Simulation summary

Calculations on Mn2RhSe4 (Cm) with HSE06 hybrid DFT yield a theoretical electronic band gap of 0.00 eV.
Calculations on Tl3CeF7 (Cm) with HSE06 hybrid DFT yield a theoretical electronic band gap of 2.92 eV.
With HSE06 hybrid DFT, we obtain for C19H17ClO (P2_1) a theoretical electronic band gap of 4.12 eV.
With r2SCAN meta-GGA, we obtain for SrLa3Zn4 (P4/mmm) a theoretical electronic band gap of 0.00 eV.
Calculations on K2HgZn2Se4 (C2/m) with HSE06 hybrid DFT yield a theoretical electronic band gap of 1.49 eV.
With HSE06 hybrid DFT, we obtain for Na3CrV2S6 (C2/m) a theoretical electronic band gap of 1.74 eV.
Calculations on CaPtPb (Pnma) with HSE06 hybrid DFT yield a theoretical electronic band gap of 0.00 eV.
Calculations on LiH2I (Cmcm) with HSE06 hybrid DFT yield a theoretical electronic band gap of 6.08 eV.